First-principles data

Within r²SCAN, tetragonal NbO₄W (I4₁md) is found to have a length of lattice vector a of 6.926 Å and a lattice parameter c of 5.719 Å. Within r²SCAN, Li_Al in D0c AlPt₃ (1 out of 8) (remark: doubtful: the cell's symmetry or starting geometry may have kept it from a lower structure) is found to have a length of lattice vector a of 5.492 Å, a lattice parameter c of 7.777 Å, an average distance from the dopant site to its 12 nearest neighbors of 2.758 Å and a lattice volume change on a per-atom basis of -0.628 %. Ge substituting for Ga in PdNiGa (P4/nmm) (1 in 8) was studied in r²SCAN, where its length of lattice vector a equals 3.535 Å, its lattice parameter c equals 6.418 Å, its average distance from the dopant site to its 9 nearest neighbors equals 2.481 Å and its lattice volume change on a per-atom basis equals 0.016 %. Sn_Bi (site 2 of 2) in rhombohedral Bi₂InO₆Sc (R3) (1 out of 8) was studied in r²SCAN, where its length of lattice vector a equals 5.780 Å, its lattice parameter c equals 14.49 Å, its average distance from the dopant site to its 6 nearest neighbors equals 2.305 Å and its lattice volume change on a per-atom basis equals -1.153 %. Within r²SCAN, monoclinic Mo₆Nb₂Ta (C2/m) (remark: doubtful: the k-mesh, or the interpolation on it, may be too coarse) is found to have a length of lattice vector a of 13.14 Å. tetragonal Cs₃H₅Pd (P4/mbm) was studied in r²SCAN, where its length of lattice vector a equals 8.148 Å and its lattice parameter c equals 6.313 Å. Within r²SCAN, rhombohedral InNi₃S₂Sn (R-3m) is found to have a length of lattice vector a of 5.397 Å and a lattice parameter c of 13.33 Å. Within HSE06, CaTeO4 (Pbcn) is found to have a length of lattice vector a of 5.254 Å, a lattice parameter b of 12.69 Å and a lattice parameter c of 4.994 Å. Within PBEsol, Fe substituting for Al in Ag9Al2Sn (P4/mmm) (1 in 4) is found to have a length of lattice vector a of 4.098 Å, a lattice parameter c of 11.99 Å, an average distance from the dopant site to its 12 nearest neighbors of 2.838 Å and a lattice volume change on a per-atom basis of -0.614 %. orthorhombic Ge₂HfO₈Ti (Imm2) was studied in r²SCAN, where its length of lattice vector a equals 6.394 Å, its lattice parameter b equals 6.499 Å and its lattice parameter c equals 6.025 Å. Sc_Ca in cubic Ba₂CaSr (F-43m) (1 out of 8) was studied in r²SCAN, where its length of lattice vector a equals 9.580 Å, its average distance from the dopant site to its 8 nearest neighbors equals 3.959 Å and its lattice volume change on a per-atom basis equals -1.994 %. Nb_Bi in rhombohedral AlBiO₃ (R3c) (1 out of 8) was studied in r²SCAN, where its length of lattice vector a equals 5.351 Å, its lattice parameter c equals 13.31 Å, its average distance from the dopant site to its 6 nearest neighbors equals 2.232 Å and its lattice volume change on a per-atom basis equals -1.138 %. Within r²SCAN, Mn_Zr (next to 2 Nb and 6 Rh) in monoclinic NbRh₅Zr₆ (C2/m) (1 out of 12) is found to have a length of lattice vector a of 8.119 Å, a lattice parameter b of 13.78 Å, a lattice parameter c of 4.593 Å, an average distance from the dopant site to its 8 nearest neighbors of 2.867 Å and a lattice volume change on a per-atom basis of -1.380 %. Ni_Pd (next to 4 La and 8 Pd) in tetragonal BiLaPd₆ (P4/mmm) (1 out of 24) was studied in r²SCAN, where its length of lattice vector a equals 4.158 Å, its lattice parameter c equals 8.222 Å, its average distance from the dopant site to its 12 nearest neighbors equals 2.923 Å and its lattice volume change on a per-atom basis equals -0.663 %. Lu_La in tetragonal LaRh₂Ti₂ (I4/mmm) (1 out of 5) was studied in r²SCAN, where its length of lattice vector a equals 4.281 Å, its lattice parameter c equals 10.72 Å, its average distance from the dopant site to its 16 nearest neighbors equals 3.344 Å and its lattice volume change on a per-atom basis equals -1.410 %. In substituting for Si in BaSiSe3 (C2/m) (1 in 8) was studied in r²SCAN, where its length of lattice vector a equals 11.60 Å, its lattice parameter b equals 9.606 Å, its lattice parameter c equals 5.297 Å, its average distance from the dopant site to its 4 nearest neighbors equals 2.557 Å and its lattice volume change on a per-atom basis equals 1.097 %.